Computed values

| Compound | Space group | Functional | Remark | Mixing enthalpy with respect to P1 InGa2Al3As6 and P1 InGa2Al3P6 [meV per atom] |
|---|---|---|---|---|
| In2Ga4Al6As3P9 | P1 | r²SCAN | doubtful: it includes the strain energy of another functional's geometry | 4.220 |